With r²SCAN, we obtain for an O vacancy near the interface of amorphous Al2O3 on amorphous SiO2 (5.2 Å into the amorphous Al2O3 from interface 1, at a site bonded to 4 Al) (remark: one site in one model; the glass itself may hold the carrier; not converged with the cell's size; the same calculation in HSE06 missed its lab check) a transition level above valence band of amorphous Al2O3 (0/-2) of 4.23 eV.